Computed values

| Formula | Space group | Case | Functional | Result | observed |
|---|---|---|---|---|---|
| WMoO6 | Amm2 | +1% biaxial strain in the (001) plane | PBEsol | a-axis lattice constant 7.466 Å; unit-cell parameter b 5.542 Å; lattice parameter c 5.464 Å; crystallographic density D_x 5.520 g/cm^3; ⟨d_NN⟩ 1.795 Å; shortest bond length from Mo to its first coordination sphere 1.739 Å | - |
| Pt4GeSi3 | Pm, no. 6 | -1.5% uniaxial deformation along [010] | PBEsol | a-axis lattice constant 5.663 Å; unit-cell parameter b 3.569 Å; lattice parameter c 6.004 Å; crystallographic density D_x 12.82 g/cm^3; ⟨d_NN⟩ 2.434 Å; shortest bond length from Ge to its first coordination sphere 2.506 Å | - |
| stannite Cu2HgGeS4 | I-42m, no. 121 | - | r2SCAN | a-axis lattice constant 5.509 Å; lattice parameter c 10.49 Å; crystallographic density D_x 5.512 g/cm^3; ⟨d_NN⟩ 2.304 Å; shortest bond length from Ge to its first coordination sphere 2.253 Å; maximum distance from Ge to its first-shell neighbors 2.253 Å | a = 5.49, c = 10.55 Å (stannite, 300 K), density = 5.5339 g/cm³ (tetragonal, low-temperature modification, X-ray density) |
| yttrium scandium indium nitride YSc4In2N7 | Cm, no. 8 | - | PBEsol | a-axis lattice constant 14.11 Å; unit-cell parameter b 3.253 Å; lattice parameter c 7.902 Å; crystallographic density D_x 5.874 g/cm^3; ⟨d_NN⟩ 2.244 Å; ∠(a, c) of the conventional cell 111.7 ° | - |
| gold sulfide Au8S | F-43m, no. 216 | P = 6 GPa | r2SCAN | a-axis lattice constant 8.784 Å; crystallographic density D_x 15.76 g/cm^3; ⟨d_NN⟩ 2.582 Å; shortest bond length from Au to its first coordination sphere 2.190 Å; maximum distance from Au to its first-shell neighbors 3.141 Å; volume strain ε_V -4.934 % | - |
| LiPt4Au2Cd intermetallic | Pmmm, no. 47 | +1.2% equibiaxial strain in (001) | LDA | a-axis lattice constant 2.807 Å; unit-cell parameter b 5.576 Å; lattice parameter c 7.894 Å; crystallographic density D_x 17.39 g/cm^3; ⟨d_NN⟩ 2.744 Å; shortest bond length from Pt to its first coordination sphere 2.715 Å | - |
| NbMoO4 | Cmmm | - | PBE | a-axis lattice constant 6.991 Å; unit-cell parameter b 7.030 Å; lattice parameter c 2.826 Å; crystallographic density D_x 6.045 g/cm^3; ⟨d_NN⟩ 2.009 Å | - |
| hafnium aluminum carbide Hf3Al3C5 | P63/mmc, no. 194 | +0.5% equibiaxial strain in (0001) | PBEsol | a-axis lattice constant 3.324 Å; lattice parameter c 27.19 Å; crystallographic density D_x 8.635 g/cm^3; ⟨d_NN⟩ 2.126 Å; shortest bond length from C to its first coordination sphere 1.919 Å; maximum distance from C to its first-shell neighbors 2.342 Å | - |